C28H2O10N28S4 in P-1 was studied in HSE06+D3, where its theoretical Eg^dir equals 1.72 eV, its volumetric mass density equals 1.81 g/cm3 and its energy above the lowest-energy combination of other phases equals 480 meV per atom.

Within r2SCAN meta-GGA, a Ti4MnGaAl2(100) slab in P4/mmm is found to have a surface formation energy of 1.94 J m⁻².

Within r2SCAN meta-GGA, BaNiC in P2_1/m (remark: the magnetic order is undecided) is found to have a net magnetization of 0.05 μB/atom.

Within r2SCAN+rVV10, Th2OsTe in P6_3/mmc is found to have a volumetric mass density of 11.21 g/cm3, an energy above the lowest-energy combination of other phases of -48 meV per atom, an E_coh of 6.89 eV per atom and a total density of states (TDOS) at EF of 0.29 per eV per atom.

C26H26O2N10S14 in P-1 was studied in HSE06+D3, where its V/N equals 12.2 Å³ per atom.

LaSbTe3 in Cmcm was studied in r2SCAN+rVV10, where its formation energy per atom equals -0.96 eV per atom.

Within r2SCAN meta-GGA, Mg2FeCoGe2 in P-4m2 is found to have a V/N of 15.9 Å³ per atom.

Within HSE06 hybrid DFT, Li2FeP4O12 in Pc (remark: the magnetic order is undecided) is found to have a maximum local magnetic moment of 3.43 μ_B, a saturation magnetic polarisation Js of 0.00 T and a lowest energy among non-FM spin configurations, referenced to FM of 0.0 meV per magnetic atom.

Ga2WN4 in R-3 was studied in r2SCAN meta-GGA, where its V/N equals 13.7 Å³ per atom.

Within r2SCAN meta-GGA, RbCuHfS3 in Cmcm is found to have a compression modulus of 45 GPa.

Within r2SCAN+rVV10, Au4Bi2S in P2_1/m is found to have a V/N of 22.0 Å³ per atom.

V3MnO in P4/mmm was studied in r2SCAN meta-GGA, where its volumetric mass density equals 5.83 g/cm3, its energy above the lowest-energy combination of other phases equals 203 meV per atom, its E_coh equals 4.82 eV per atom and its total density of states (TDOS) at EF equals 0.69 per eV per atom.